First-principles data

At the ωB97M-V//ωB97X-D3(BJ) level, the gas-phase ligand exchange Ir(Me-amd)(CO)2 + BH3 → IrH(CO)2 + BH2N(C(CH3)(NCH3))(CH3) (Me-amd: N,N'-dimethylacetamidinate) (remark: not checked against measurements) shows a Gibbs energy of reaction at 100 °C and 1 bar of 18.6 kJ/mol, a Gibbs energy of reaction at 200 °C and 1 bar of 14.3 kJ/mol, a Gibbs energy of reaction at 300 °C and 1 bar of 9.9 kJ/mol and a Gibbs energy of reaction at 400 °C and 1 bar of 5.5 kJ/mol.